DFT results

[r2SCAN] Cu2RhTeO6 (space group P-1): magnetic moment = 0.10 μB/atom
[r2SCAN with HSE06 band edges] orthorhombic La3InO6 (space group Cmc21, #36), Ni-on-In substitution: transition level above valence band (+3/+2) = 0.04 eV, transition level below conduction band (+3/+2) = 4.24 eV
[r2SCAN with HSE06 band edges] triclinic Sc11Nb3O24 (space group P1, #1), Nb-on-Sc antisite defect, site 1a at 0.18 0.36 0.88, in the growth that favours it most (remark: further charges may be stable): formation energy with Fermi level in mid gap = -2.33 eV
[r2SCAN+rVV10] cubic gallium arsenide (100) on top of tetragonal zinc germanium arsenide (100), coincidence cell 2 (remark: not checked against measurements): valence offset (film less substrate) = -0.15 eV, conduction offset (film less substrate) = 0.18 eV
[r2SCAN] AgAlSi3O8 (space group P-1), at 300 K: median free path (heat carriers) = 1.5 nm, median lifetime (heat carriers) = 0.85 ps
[r2SCAN] tetragonal Pd2PtAgAu4 (space group P4/mmm, #123): quadrupole coupling size (Au) = 54.4 MHz, highest NQR line (Au) = 30.3 MHz
[r2SCAN with HSE06 band edges] monoclinic Ag3HfF7 (space group Cm, #8), Ag self-interstitial, in the growth that favours it most: formation energy with Fermi level in mid gap = 0.33 eV
[r2SCAN + SOC] tetragonal Pd3Pt (space group I4/mmm, #139): orbital moments (spins along c, Pt) = 0.183 μB, orbital moments (spins along [110], Pt) = 0.238 μB
[r2SCAN + SOC] tetragonal FeRuRh2Ir4 (space group P4/mmm, #123): magnetic anisotropy constant = 2.60 MJ/m³, magnetic anisotropy energy = 1.8 meV per magnetic atom
[r2SCAN with HSE06 band edges] tetragonal PdTiO4 (space group I41md, #109), Al-on-Ti substitution, in equilibrium with the phases into which the crystal would decompose (remark: further charges may be stable): formation energy with Fermi level at valence band top (charge 0) = 1.41 eV, formation energy with Fermi level at valence band top (charge -1) = 1.52 eV
[HSE06] α-quartz silicon(IV) oxide, complex formed by a N-on-O substitution and a vacant O site (remark: N_O–v_O(+2) is lower with its parts further apart; a lower state of N_O–v_O(+2) may be missing; N_O–v_O(+2) may not be converged): binding energy (positive if they attract) (Fermi level at the valence band's top) = -1.06 eV
[r2SCAN] tetragonal Pd9Au2Sn (space group P4/mmm, #123), 197Au Mössbauer spectroscopy: quadrupole splitting (Au) = 0.10 mm/s, field gradient Vzz (Au) = 0.99 ×10²¹ V/m², field gradient's asymmetry (Au) = 0.00
[HSE06] SiAs4Se8 (space group F-43m), As on Si's site: transition level above valence band (+1/-1) = 0.35 eV, transition level below conduction band (+1/-1) = 0.68 eV
[HSE06 + SOC] In0.3125Al0.6875N/GaN on GaN(0001) (remark: this method failed a lab check: barrier for holes): hole barrier from the first layer into the second = -0.181 eV
[r2SCAN + SOC] monoclinic Li2Cu2IrO6 (space group C2/m, #12): magnetic anisotropy constant = 4.09 MJ/m³, magnetic anisotropy energy = 0.97 meV per magnetic atom
[HSE06 + SOC] CuInSeS (space group I212121): undoped Seebeck coefficient (600 K) = -582 μV/K, undoped Seebeck coefficient (900 K) = -370 μV/K